Computed values

monoclinic Sn$_5$CdTe$_6$ in C2/m, uniaxially strained by +2% along [010] / r2SCAN / lattice parameter along the a axis: 7.704 Å / b: 13.68 Å / unit cell dimension c: 7.708 Å / calculated density: 6.401 g/cc / mean nearest-neighbour distance: 3.126 Å / minimum first-shell coordination distance d$_{min}$ of Te: 3.081 Å
rhombohedral InGa$_6$P$_5$As$_2$ in R3m / MACE-MPA-0 (machine-learned potential) / heat of formation: -0.4 eV atom⁻¹
trigonal PdTeSe in P$\bar{3}$m1 / rVV10 / heat of formation: -0.3 eV atom⁻¹
tetragonal MnCo$_3$Pd$_2$Ni$_2$ in P$\bar{4}$m2 / PET-OMat-S (machine-learned potential) / Hill shear modulus: 69.20 GPa / VRH Young's modulus: 181.2 GPa / stiffness matrix element C11: 208.4 GPa / stiffness matrix element C12: 137.4 GPa / stiffness matrix element C13: 131.4 GPa / stiffness matrix element C33: 208.1 GPa
rhombohedral LaNi$_4$Sb$_2$ in R$\bar{3}$m / MACE-MPA-0 (machine-learned potential) (remark: without LO-TO splitting) / highest Γ-point phonon frequency: 215 cm-1
orthorhombic Hf$_3$FeCu in Fmmm / SOGGA (remark: doubtful: it includes the strain energy of another functional's geometry) / heat of formation: -0.1 eV atom⁻¹
rhombohedral Ca$_3$SeO$_6$ in R$\bar{3}$ / HSE12s / electron effective mass m*: 0.58 m_e
CoNi6Sb in P4/mmm, +1% biaxial strain in the (110) plane, other dimensions held / PBEsol+DMFT / calculated band gap E$_g$: 0.0 eV
hexagonal Pd$_2$Sn$_3$ in P6$_3$/mmc / PBEsol / density of states within about 0.2 eV of the Fermi energy: 0.331 states/eV per atom / Hill shear modulus: 32.93 GPa / VRH Young's modulus: 89.27 GPa / stiffness matrix element C11: 139.2 GPa / stiffness matrix element C12: 94.14 GPa / stiffness matrix element C13: 71.60 GPa
trigonal Nb$_3$SnS$_5$Se$_3$ in P3m1, under 1 GPa / r²SCAN+rVV10 / lattice parameter along the a axis: 3.500 Å / unit cell dimension c: 23.70 Å / calculated density: 5.248 g/cc / mean nearest-neighbour distance: 2.538 Å / minimum first-shell coordination distance d$_{min}$ of S: 2.487 Å / maximum first-shell bond length around sulfur: 2.499 Å
rhombohedral W$_4$C$_3$ in R$\bar{3}$m / HSE06 / min. optical phonon freq. at Γ (imag. as negative): 73.80 cm-1
tetragonal FeCo$_2$Al$_3$ in I4/mmm, I4/mmm ordering, 56% unlike pairs / LDA / mean atomic volume: 11 Å^3/atom